[r2SCAN+rVV10] amorphous Ga2ZnO4 (remark: a learned potential made the glass): isochoric specific heat capacity from harmonic phonons at 500 K = 0.580 J/g·K, isochoric specific heat capacity from harmonic phonons at 600 K = 0.599 J/g·K